{"formula": "interstitial H in amorphous In-Ga-Zn oxide (In:Ga:Zn = 4:1:1)", "case": "174-atom sample no. 3, Fermi level at the conduction band minimum, against ½H2", "xc": "DD-PBE0", "remark": "a learned potential made the glass; the activation energy is too high, to judge by measurements", "E_form,min + E_mig (long-range), charge +1 [eV]": 0.25}
{"formula": "In2O3 (amorphous)", "case": "O atom (bonded to 4 In; 3.24 Å from the defect) at interstitial H (charge +1; as a hydroxyl; nearest metals In at 2.7 Å, In at 2.7 Å, In at 2.7 Å, In at 3.2 Å and In at 3.8 Å)", "xc": "r²SCAN", "remark": "such values missed their lab check; a learned potential made the glass; the structure isn't a minimum in HSE06", "C_Q(¹⁷O) [MHz]": 1.57, "asymmetry parameter of the nuclear quadrupole interaction": 0.07}
{"formula": "hydroxylated α-Al2O3(0001) slab carrying 15.3 bridging OH groups per square nanometer of surface", "case": "O atom (in a molecule with no bond to the surface; bonded to C; one of 3 alike) of intact adsorbed tricarbonyl(2,3-dimethylbutadiene)ruthenium, adsorbate coverage of 0.73 per nm²", "xc": "r2SCAN ΔSCF on r2SCAN+rVV10 geometries", "remark": "not checked against measurements", "core-level O 1s binding-energy shift (relative to O bonded to C in gaseous Ru(dmbd)(CO)3) [eV]": -1.20, "initial-state part of the O 1s shift (relative to O bonded to C in gaseous Ru(dmbd)(CO)3) [eV]": -0.56, "final-state (screening) part of the O 1s shift (relative to O bonded to C in gaseous Ru(dmbd)(CO)3) [eV]": -0.64}
{"formula": "gas-phase ligand-exchange TS for SnCl2 + SiH2I2 → SnClI + SiH2ClI", "case": "singlet PES", "xc": "ωB97X-D3(BJ)", "imaginary frequency magnitude [cm^-1]": 132, "overall charge on the first reactant's atoms by Hirshfeld (stockholder) partitioning [e]": 0.01}
{"formula": "silylated SiO2 (α-cristobalite, (101) face) with 2.4 –OSi(CH₃)₃ and 2.4 residual OH per nm²", "case": "C atom (in a molecule with no bond to the surface; bonded to H, C and N; one of 2 alike) of intact adsorbed 1,3-dimethylimidazol-2-ylidene, adsorbate coverage of 0.61 per nm²", "xc": "r2SCAN on r2SCAN+rVV10 geometries", "remark": "one of several forms of this termination", "atoms-in-molecules (AIM) charge on C in the ground state [e]": 0.31, "Bader atomic charge q(C) in the core-hole final state, hole charge counted [e]": -0.78, "adsorbate's uptake of Bader electrons in response to core ionisation (overstates the charge transfer)": 0.11}
{"formula": "Pb_Ga defect in a free-standing GaS monolayer", "xc": "r2SCAN+rVV10+SOC", "remark": "such values missed their lab check", "(0/+1) CTL above the VBM [eV]": 1.41, "(0/+1) CTL below the CBM [eV]": 1.39, "ε(+1/0) − E_vac [eV]": -5.08, "(-1/0) CTL above the VBM [eV]": 2.12, "(-1/0) CTL below the CBM [eV]": 0.69, "ε(0/-1) − E_vac [eV]": -4.37}
{"formula": "otherwise H-covered Si(001)-2×1, with its top layer of Ge", "case": "reaction B(C2H5)2* → BH(C2H5)* + C2H4(g) (β-hydride elimination; the group's β H atom goes to the B atom that bore the alkyl) at the two atoms of one dimer (Ge-B(C2H5)2 and Ge-H), 2.36 nm² cell", "xc": "RPBE//r2SCAN+rVV10", "remark": "not checked against measurements", "reaction energy to the separated products [eV]": 1.14}
{"formula": "aqueous conversion of [TeO2(C2H3O2)(OH)3]²⁻ (octahedral, singlet, ligand bound by 1 carboxyl O) to [TeO3(C2H3O2)(OH)]²⁻ (trigonal bipyramidal, singlet, ligand bound by 1 carboxyl O)", "case": "balanced by liquid water; ligand, in any protonation state: acetate", "xc": "ωB97M-V/SMD//B3LYP-D4 with no outer waters", "remark": "not checked against measurements", "standard Gibbs energy change at 25 °C [kJ mol⁻¹]": 8.1}
{"formula": "beta-silicon nitride", "sg": "P63/m", "case": "P substituting for Si next to P substituting for Si (P(Si)–P(Si)), total magnetic moment 1 μB for q = +1 and 0 μB for q = 0, metastable configuration at q = +1", "xc": "DD-r2SCAN", "remark": "it has rearranged away from the named sites; one charge is never the lowest (negative U)", "(0/+1) CTL above the VBM [eV]": 2.36, "(0/+1) CTL below the CBM [eV]": 4.60}
{"formula": "m-zirconia", "case": "C substituting for O next to La substituting for Zr (C(O)–La(Zr)), net charge -1, at the O lattice position having 4 Zr atoms 2.15 to 2.27 Å away", "xc": "r²SCAN", "average Bader charge of 2 O atoms 2.4 Å from the defect center [e]": -1.35, "average Bader charge of 2 Zr atoms 2.6 Å from the defect center [e]": 2.49, "Bader partial charge q on one oxygen atom lying 2.7 Å from the defect center [e]": -1.18, "Bader partial charge q on one zirconium atom lying 2.9 Å from the defect center [e]": 2.58, "Bader partial charge q on one oxygen atom lying 2.9 Å from the defect center [e]": -1.29, "Bader partial charge q on one oxygen atom lying 3.0 Å from the defect center [e]": -1.35}
{"formula": "Si46N32C26H28 model of a-SiCN:H at 21 at% H", "case": "reaction Si-H + HCl → Si-Cl + H2 of one molecule with one Si-H bond, for one representative 1.5 Å bond, attacked Si with Si–H 1.50 Å and Si–C 1.78, 1.82 and 1.97 Å, leaving H bonded to 1 Si", "xc": "r2SCAN+rVV10", "remark": "this method missed its lab check on reaction energies; the glass is a bond-switching model; this glass's gap and easiest reactions may be those of defects", "net reaction energy (zero at infinitely separated molecule and glass, byproduct evolved as free gas, exothermic negative) [eV]": -1.02}
{"formula": "SiO2 (nitrided) on SiC (4H polytype, polar planes)", "case": "Si dangling bond (backed by three C) with added F (charge 0; at the interface at the Si face (0001) of 4H-SiC; nearest its centre are F at 0.8 Å, Si at 0.8 Å and C at 2.2 Å) in a stack", "xc": "PBEsol on HSE06 geometries", "remark": "atoms' shifts narrowly missed their lab check; one small model of the interface", "Si 2p ΔBE due to the defect (initial state, single atom, r = 0.8 Å from the defect centre) [eV]": 0.66, "C 1s ΔBE due to the defect (initial state, single atom, r = 2.2 Å from the defect centre) [eV]": 0.01, "defect-induced C 1s XPS binding energy shift in the initial-state approximation, averaged over 2 atoms located 2.3 Å from the center of the defect [eV]": 0.04, "N 1s ΔBE due to the defect (initial state, single atom, r = 3.0 Å from the defect centre) [eV]": -0.07, "defect-induced Si 2p XPS binding energy shift in the initial-state approximation, averaged over 6 atoms located 3.2 Å from the center of the defect [eV]": 0.02, "defect-induced O 1s XPS binding energy shift in the initial-state approximation, averaged over 2 atoms located 3.2 Å from the center of the defect [eV]": -0.03}
{"formula": "4H-SiC (P63mc) with Bi on 0.781% of the Si sites (3.8×10²⁰ cm⁻³)", "case": "periodic array of neutral dopants, site beside 4 C (quasi-cubic), at the undoped r2SCAN lattice, site symmetry 3m, no spin-orbit coupling", "xc": "LAK on r2SCAN geometries", "remark": "not checked against measurements; another form is close in energy, and other methods may prefer it", "calculated mean in-gap impurity-band position ⟨EIB⟩ − E_VBM (majority spin) [eV]": 2.62, "calculated E_min − E_VBM for the majority-spin impurity band in the gap [eV]": 2.40, "calculated E_top − E_VBM of the majority-spin in-gap impurity band [eV]": 2.73, "fractional occupation of the majority-spin impurity band in the band gap [%]": 96, "Bi contribution to the majority-spin impurity band in the band gap [%]": 31, "projection of the spin-up (majority) in-gap impurity band onto the atoms adjacent to Bi [%]": 40}
{"formula": "zinc-blende gallium arsenide", "case": "As-on-Ga antisite defect next to a Ga-on-As antisite defect (As(Ga)–Ga(As)), charge -1, spin 1/2, about C3v symmetry, nucleus: Ga with 1 Ga at 2.39 Å and 3 As at 2.47 to 2.50 Å, 4.63 Å from the atom with the most spin, mean of 3 alike", "xc": "PBEsol on HSE06 geometries", "remark": "this charge is never the stable one; rough, as it's sensitive to the k-mesh; the isotropic part lacks core polarization", "⁶⁹Ga isotropic hyperfine coupling [MHz]": -8.55, "b(⁶⁹Ga) (axial hf term, A∥ = a + 2b) [MHz]": 0.50}
{"formula": "interstitially incorporated La in amorphous WO3", "case": "q = +3, midgap Fermi level, mean over the most stable site in each supercell", "xc": "r2SCAN+rVV10 on r2SCAN geometries", "remark": "not checked against measurements; a learned potential made the glass; the glass settled further in some cells", "solution energy with bulk lanthanum as the reference state [eV]": -11.42, "formation energy with μ_La set to the energy of an isolated La atom [eV]": -15.63}
{"formula": "indium gallium oxide (amorphous, 1 In per 1 Ga)", "case": "Ga atom (bonded to 5 O; 3.14 Å from the defect) at an O vacancy (charge +2; the missing O was bonded to 3 In and 1 Ga; nearest metals In at 2.4 Å, In at 2.4 Å, Ga at 2.5 Å, In at 2.6 Å and Ga at 3.1 Å)", "xc": "r²SCAN", "remark": "not checked against measurements; a learned potential made the glass; includes a lasting rearrangement of the glass; without the cell's charged background, about 0.2 eV higher per unit of positive charge; with the core hole its sign may differ", "initial-state contribution to the Ga 1s binding energy shift from the average over Ga atoms in the defect-free film [eV]": 0.10, "initial-state Ga 1s core-level shift (CLS) from the same atom's binding energy in the pristine structure [eV]": -0.05}
{"formula": "indium zinc oxide (amorphous, 1 In per 2 Zn)", "case": "O atom (bonded to 1 In and 3 Zn at 1.92 to 2.13 Å), melt-quench model no. 7, without defects", "xc": "r2SCAN with semicore states", "remark": "such values missed their lab check; a learned potential made the glass", "C_Q(¹⁷O) [MHz]": -1.15}
{"formula": "[TaO(C7H4O3)(OH)2(H2O)]- (solvent: water)", "case": "octahedral, singlet, ligand bound by 1 carboxyl O and 1 phenolic O; ligand, in any protonation state: salicylate", "xc": "B3LYP-D4/C-PCM with 12 explicit outer waters", "number of hydrogen bonds accepted from outer-sphere water molecules": 5}
{"formula": "the aqueous cleavage of the Si-N bond of Si(SiH3)2(NH2)-NHSiH3 (a cluster model of silicon-rich nitride) by F⁻", "case": "3 further explicit waters, etchant at 1 mol/L, associative path", "xc": "r2SCAN-D4/SMD//B3LYP-D4", "remark": "this method missed its lab check; no saddle was found, so a constrained structure stands in for it", "free energy of the third transition state (Si-N bond breaking) with respect to the isolated reactants at 25 °C [kJ mol⁻¹]": 70.7}
{"formula": "dissociation of adsorbed AlFI into AlI* and F* on Al-terminated NiAl(100)", "xc": "harmonic transition-state theory on RPBE//rev-vdW-DF2", "decadic logarithm of the forward rate coefficient in s⁻¹ at 200 °C": 7.8, "decadic logarithm of the forward rate coefficient in s⁻¹ at 300 °C": 8.6, "decadic logarithm of the forward rate coefficient in s⁻¹ at 400 °C": 9.1, "log10 of the reverse rate constant in s⁻¹ at 300 °C, per site at unit coverages": 3.0}
{"formula": "ordered Hf0.5Zr0.5O2", "sg": "Pc", "case": "F substituting for O next to La substituting for Hf (F(O)–La(Hf)), ordered alloy, lowest-energy configuration for each charge state", "xc": "HSE06", "remark": "the supercell may bias an open shell's anisotropy; not checked against measurements", "variation in defect formation energy with Fermi level at the top of the valence band, charge state -1, isotropic volume change of -1.5% [meV]": 336, "variation in defect formation energy with Fermi level at the top of the valence band, charge state -1, isotropic volume change of +1.5% [meV]": -319, "change in defect formation energy at +2% biaxial strain in the (001) plane for charge state -1, with the Fermi level at the VBM [meV]": -512, "formation energy relative to the unstrained crystal at -1% strain under [100] uniaxial stress, charge -1, Fermi energy at the valence band edge [meV]": 43}
{"formula": "indium gallium oxide (amorphous, 1 In per 5 Ga)", "case": "O atom (bonded to 1 In and 2 Ga; 3.53 Å from the defect) at an O vacancy (charge +2; the missing O was bonded to 1 In and 2 Ga; nearest metals Ga at 1.9 Å, In at 2.2 Å, Ga at 2.3 Å, Ga at 3.2 Å and Ga at 3.3 Å)", "xc": "r²SCAN", "remark": "such values missed their lab check; a learned potential made the glass", "C_Q(¹⁷O) [MHz]": 5.75, "asymmetry parameter of the nuclear quadrupole interaction": 0.47}
{"formula": "SiH3Cl adsorbed on Ru/Si-terminated CsCl-type RuSi(110) precovered with 7.2 Cl per nm²", "case": "0.97 nm² cell", "xc": "rev-vdW-DF2", "remark": "the layer rearranges into a higher form than its reference, and a lower one may exist", "shortest adsorbate-to-substrate Si–Ru bond distance [angstrom]": 2.46, "shortest adsorbate-to-substrate H–Ru bond distance [angstrom]": 1.67, "maximum Si–H bond distance in the adsorbate [angstrom]": 1.72, "Si–Cl bond length in the adsorbate [angstrom]": 2.07}
{"formula": "amorphous Ga-Zn oxide (Ga:Zn = 1:1)", "case": "O atom (bonded to 2 Ga and 1 Zn at 1.83 to 2.01 Å), defect-free, quenched sample 6", "xc": "r2SCAN with semicore states", "remark": "such values missed their lab check; a learned potential made the glass; the sign means little, as η is near 1", "C_Q(¹⁷O) [MHz]": 4.74}
{"formula": "beta-gallium oxide", "case": "Li substituting for Ga next to Li substituting for Ga (Li(Ga)–Li(Ga)), charge -1, spin 1/2, on the Ga site with 4 O at a mean 1.84 Å and the Ga site with 4 O at a mean 1.84 Å, about C2 symmetry, nucleus: O with 2 Ga at 1.84 to 1.94 Å and 1 Li at 1.91 Å, with the most spin, mean of 2 alike", "xc": "HSE06", "¹⁷O hyperfine coupling (Axx + Ayy + Azz)/3 [MHz]": -90.5, "anisotropic part b of the ¹⁷O hyperfine interaction (A∥ = a_iso + 2b) [MHz]": -79.5, "¹⁷O CQ [MHz]": 6.17, "nuclear quadrupole coupling asymmetry η": 0.78, "spin density integrated over the atom's Voronoi cell [electrons]": 0.491, "spin-up minus spin-down s occupation in the atom's PAW sphere [electrons]": 0.014}
{"formula": "cubic ceria", "case": "Ar at an interstitial site (Ar(i))", "xc": "DD-RSH-CAM", "remark": "the carriers may be the host's own; r2SCAN misplaces the host's 4f levels; a lower state may be missing; the guest may have taken a host atom's site; this method missed its lab check", "(0/+2) CTL above the VBM [eV]": 1.01, "(0/+2) CTL below the CBM [eV]": 4.12}
{"formula": "silver", "sg": "Fm-3m", "case": "In_Ag–Ni_Ag defect pair, supercell size: 108 sites", "xc": "r²SCAN", "remark": "this method missed its lab check on indium's pairs in Cu and Ag", "binding energy Eb in the most energetically favorable arrangement identified (positive values indicate attraction) [eV]": 0.107}
{"formula": "hydroxylated hexagonal (wurtzite) ZnO(10-10) with terminal OH at 3.0, bridging OH at 3.0 and H2O at 3.0 per nm²", "case": "Ti atom (in Cl3Ti; bonded to 3 Cl, and to 2 O of the surface) of the adsorbed product of the step O-H* + TiCl4 → O-TiCl3* + HCl, adsorbate coverage of 0.75 per nm²", "xc": "PBEsol ΔSCF on r2SCAN+rVV10 geometries", "remark": "its lab check passed, but had no case like this; its calibration, in a metal, may not carry over; the product may have lower forms; less sure, as electrons probably drifted into a level that the hole pulls down; less sure for a transition metal in a compound", "binding energy Eb of the titanium 2p3/2 level with respect to the vacuum level of the surface without adsorbates (calibrated to one measured line) [eV]": 461.37}
{"formula": "rutile germanium dioxide", "case": "Cu substituting for Ge (Cu(Ge)), charge 0, spin 3/2, about Cs symmetry, nucleus: O with 2 Ge at 1.82 to 1.87 Å and 1 Cu at 1.94 Å, 1.94 Å from the atom with the most spin", "xc": "HSE06", "Np↑ − Np↓ in the atom's PAW sphere [electrons]": 0.112}
{"formula": "IrCl3* → IrCl2* + Cl* on Ir(111) precovered with 4.8 C2H5/nm²", "case": "cell cross-section 1.03 nm^2", "xc": "RPBE//rev-vdW-DF2", "remark": "the layer rearranges into a higher form than its reference, and a lower one may exist", "Ea from the adsorbed reactant [eV]": 0.47, "Ea,app (from the gas-phase reactant) [eV]": -0.79, "change in apparent activation energy relative to the clean surface, both measured from the gas phase [eV]": 1.83}
{"formula": "transition state of the gas-phase reaction Ru(cyclo[CHCHCHCHN])(EtCp) + Si(OH)3(Si(OH)3) → Ru(Si(OH)3)(EtCp) + Si(OH)3(cyclo[NCHCHCHCH])", "case": "singlet path; second reactant: a molecular model of an oxygen vacancy, which is an Si-Si bond; surface modeled: silica", "xc": "ωB97X-D3(BJ)", "remark": "another of the model's groups binds in the highest saddle, which may lie too low", "imaginary frequency magnitude [cm^-1]": 132, "Ru–O distance for the extra bond between the two reactants [angstrom]": 2.24, "MBO(Ru–O) for the additional bond between reactants 1 and 2": 0.44, "Ru–Si distance for the extra bond between the two reactants [angstrom]": 2.32, "MBO(Ru–Si) for the additional bond between reactants 1 and 2": 0.78, "overall charge on the first reactant's atoms by Hirshfeld (stockholder) partitioning [e]": 0.17}
{"formula": "2H-aluminum nitride", "case": "Fe substituting for Al (Fe(Al)), charge +1, spin 2, about C3v symmetry, nucleus: Al with 4 N at 1.87 to 1.90 Å, 3.14 Å from the atom with the most spin, mean of 6 alike", "xc": "HSE06", "remark": "the isotropic part lacks core polarization", "smallest-magnitude principal value of the ²⁷Al hyperfine tensor [MHz]": 3.06, "intermediate-magnitude principal value of the ²⁷Al hyperfine tensor [MHz]": 3.49, "largest-magnitude principal component of A(²⁷Al) [MHz]": 5.85}